First-principles data

r²SCAN predicts that CoGa35N36 (P3m1) has a calculated band gap of 0.76 eV. r²SCAN+rVV10 gives TaSbO4 (#60) a formation enthalpy of -2.32 eV per atom. r²SCAN gives GeSi7O16 (#71) a density of 4.55 g cm⁻³, an energy relative to competing phases of 141 meV per atom and a cohesion energy of 6.12 eV per atom. r²SCAN predicts that AuTi5N4 (#194) has a weighted surface energy of the Wulff shape of 1.97 J/m², a flatness of the equilibrium crystal shape of 1.04, an elongation of the Wulff polyhedron of 1, a sphericity (Wulff construction) of 0.93 and a formation energy E_f of 5 nm NPs of -1.473 eV per atom.